Within rev-vdW-DF2, an ordered monolayer of the silanetriol C6H8O3Si (O-H* + R-Si(OH)3 → O-Si(OH)2R* + H2O, R = phenyl) on β-Si3N4(0001) with 6.0 OH and 6.0 NH per nm² (2 molecules per nm², 1 per cell) (remark: the silanes aren't cross-linked) is found to have an avg. no. of bonds to substrate of 1 per molecule and a Si_ads–O_surf bond distance of 1.63 Å.

Within rev-vdW-DF2, an ordered monolayer of the thiol C12H10S (R-SH → RS* + ½ H2, R = biphenyl-4-yl) on clean Ag(111) (3.97 molecules/nm², 2 per cell) (remark: without the metal adatoms that real thiolates bind) is found to have an avg. no. of bonds to substrate of 2.5 per molecule and an average adsorbate–substrate bond length d(S–Ag) of 2.58 Å.

Within rev-vdW-DF2, an ordered monolayer of the thiol C12H10S (R-SH → RS* + H*, R = biphenyl-4-yl, H* on a surface anion) on pristine anatase TiO₂(101) (5.17 molecules/nm², 2 per cell) is found to have an avg. no. of bonds to substrate of 1 per molecule and an average adsorbate–substrate bond length d(S–Ti) of 2.45 Å.

Within rev-vdW-DF2, an ordered monolayer of the carboxylic acid C7HF5O2 (R-COOH → RCOO* + ½ H2, R = pentafluorophenyl) on clean Cu(111) (2.6 molecules/nm², 1 per cell) is found to have an avg. no. of bonds to substrate of 2 per molecule and an average adsorbate–substrate bond length d(O–Cu) of 2.01 Å.

Within rev-vdW-DF2, an ordered monolayer of the alkyne C8H6 (R-C≡CH → RCC* + ½ H2, R = phenyl) on clean Mo(110) (4.77 molecules/nm², 2 per cell) is found to have an avg. no. of bonds to substrate of 6 per molecule and an average adsorbate–substrate bond length d(C–Mo) of 2.23 Å.

An ordered monolayer of the phosphonic acid C2H7O3P (R-PO(OH)2 → RPO3H* + ½ H2, R = ethyl) on clean Co(0001) (3.17 molecules/nm², 1 per cell) was studied in rev-vdW-DF2, where its avg. no. of bonds to substrate equals 2 per molecule and its average adsorbate–substrate bond length d(O–Co) equals 2.01 Å.

Within rev-vdW-DF2, an ordered monolayer of the carboxylic acid C7H6O2 (R-COOH → RCOO* + H*, R = phenyl, H* on a surface anion) on bare monoclinic HfO₂(1̄11) substrate (2.29 molecules/nm², 1 per cell) is found to have an avg. no. of bonds to substrate of 2 per molecule and an average adsorbate–substrate bond length d(O–Hf) of 2.20 Å.